{"compound": "bare monoclinic ZrO₂(001) slab", "system": "etch step *ZrCl + HCl(g) → *ZrCl-Cl + H (on 1 O), where Cl is shared with Zr (HCl splitting its H-Cl bond; once the site has reacted with 1 HCl), 1.07 nm² cell", "method": "r2SCAN+rVV10", "remark": "the surface is metastable, as it has a lower form; charges from the smooth valence density", "overall Bader (AIM) charge on the atoms of gas-phase origin with the products adsorbed on the surface [e]": -0.02}
{"compound": "bare (1̄11) surface of monoclinic HfO₂", "system": "reaction AlMe2Cl → AlMeCl* + Me* (dissociative adsorption), 1.31 nm² cell", "method": "r2SCAN+rVV10", "remark": "other bonds change too; charges from the smooth valence density", "total Bader charge of the atoms that came from the gas, at the transition state [e]": 0.27, "Bader charge summed over the atoms from the gas phase, adsorbed products [e]": 0.30}
{"compound": "α-Al₂O₃ (0001) surface without adsorbates", "system": "etch step CF3I(g) → CF3 (on 1 O) + I (on 1 Al), with the surface's O-Al and O-Al formed (CF3I breaking its C-I bond), 1.37 nm² cell", "method": "r2SCAN+rVV10", "remark": "charges from the smooth valence density", "overall Bader (AIM) charge on the atoms of gas-phase origin with the products adsorbed on the surface [e]": -0.26}